Calculated properties

gas-phase bond fission of SnBr3I yielding SnBr3 + I
functional: r2SCAN-D4//ωB97X-D3(BJ)
remark: not checked against measurements
dissociation energy at 0 K: 2.25 eV

a-InZnO (In:Zn = 1:2), O atom (neighbours Zn at 1.99 Å (which has 4 O), Zn at 2.01 Å (4 O), In at 2.14 Å (5 O), In at 2.31 Å (6 O); 2.35 Å from the defect) at interstitial H (charge -1; as H on metal; nearest metals Zn at 1.5 Å, In at 2.2 Å, Zn at 2.5 Å, In at 2.6 Å and Zn at 2.8 Å)
functional: r2SCAN ΔSCF
remark: not checked against measurements; a learned potential made the glass; usually not the lowest form at this charge; includes a lasting rearrangement of the glass; without the cell's charged background, about 0.2 eV higher per unit of positive charge
O 1s binding energy relative to the average for oxygen in the defect-free film: -0.02 eV

uncovered (0001) surface of beta-phase Si3N4, etch step CF3I(g) → CF2 (on 1 N) + F (on 1 Si) + I (on 1 Si) (CF3I breaking its C-I bond), A_cell = 1.50 nm²
functional: transition-state theory on HSE06-D3(BJ)//r2SCAN+rVV10
remark: not checked against measurements; the surface is metastable, as it has a lower form
log₁₀ of the barrier-crossing rate (s⁻¹ per free site) from the gas phase at 600 °C and 1 Torr: -1.2
base-10 logarithm of the first-order rate constant in s⁻¹ for reaction of the adsorbed reactant at 25 °C: -16.1
base-10 logarithm of the first-order rate constant in s⁻¹ for reaction of the adsorbed reactant at 250 °C: -3.6
base-10 logarithm of the first-order rate constant in s⁻¹ for reaction of the adsorbed reactant at 600 °C: 3.1

neutral C atom interacting with a neutral W atom in vacuum, lowest potential curve found, separated-atom asymptote set to zero
functional: scalar-relativistic Hartree-Fock
remark: not checked against measurements
potential energy of interaction with the atoms 0.2 Å apart: 7056.2 eV
potential energy of interaction with the atoms 0.25 Å apart: 4297.5 eV
potential energy of interaction with the atoms 0.3 Å apart: 2803.5 eV
potential energy of interaction with the atoms 0.35 Å apart: 1894.8 eV
potential energy of interaction with the atoms 0.4 Å apart: 1312.1 eV
potential energy of interaction with the atoms 0.45 Å apart: 932.4 eV